1. GdMnAl₄ (Cmcm): r²SCAN magnetic moment 0.00 μB/atom
2. ordered Mg₀.₂Hg₀.₈Te (I4̄): r2SCAN+rVV10 magnetic moment 0.00 μB/atom
3. Ca₃SnSe₄ (Pmmm): r2SCAN+rVV10 magnetic moment 0.00 μB/atom
4. Na₃Mg₂SbS₆ (C2/m): r²SCAN magnetic moment 0.00 μB/atom
5. Sr₂AgScO₄ (P4/mmm): r²SCAN magnetic moment 0.00 μB/atom
6. MoSe (P6₃/m): r²SCAN magnetic moment 0.00 μB/atom
7. BaGd₂PtO₅ (P4/mbm): r²SCAN magnetic moment 0.00 μB/atom
8. Cu₂Au₃ (I4/mmm): r²SCAN magnetic moment 0.00 μB/atom
9. Y₂Ge₃ (P1̄): r²SCAN magnetic moment 0.00 μB/atom
10. Sr₂FeTaO₆ (C2/m): r2SCAN+rVV10 magnetic moment 0.00 μB/atom
11. ordered K₀.₅Na₀.₅W₀.₈₇₅Mo₀.₁₂₅O₃ (P4mm): r2SCAN+rVV10 (remark: the magnetic order is undecided) magnetic moment 0.04 μB/atom
12. NbV₃O₈ (P2/m): r2SCAN+U (remark: the magnetic order is undecided) magnetic moment 0.33 μB/atom
13. UCo₂ (Fd3̄m): PBEsol magnetic moment 0.20 μB/atom
14. La₄Pd₃Cu (Pmm2): r²SCAN magnetic moment 0.00 μB/atom
15. MgTeO₄ (P2₁/c): r2SCANh magnetic moment 0.00 μB/atom
16. Ag₈Hg₃Ge₄MoTe₈S₈ (P1): r2SCAN+rVV10 magnetic moment 0.00 μB/atom
17. In₂SnTe (I4̄2d): HSE06 magnetic moment 0.00 μB/atom
18. Lu₂₄Cu₂₃SbO₇₂ (P1̄): r2SCAN+U (remark: the magnetic order is undecided) magnetic moment 0.02 μB/atom
19. HfGa (Pbcm): r²SCAN magnetic moment 0.00 μB/atom
20. Tm₂PdAs (P2₁/m): r²SCAN (remark: 4f moments left out) magnetic moment 0.00 μB/atom
21. Zn₈Ti₇TaF₄₈ (R3̄): r2SCAN0 (remark: the magnetic order is undecided) magnetic moment 0.02 μB/atom
22. ScTiSe₄ (P2/m): optB86b-vdW magnetic moment 0.00 μB/atom
23. Ca2Ru2O7 (Fd-3m): r²SCAN magnetic moment 0.00 μB/atom
24. Pd₇Cu (Fm3̄m): r²SCAN (remark: the magnetic order is undecided) magnetic moment 0.22 μB/atom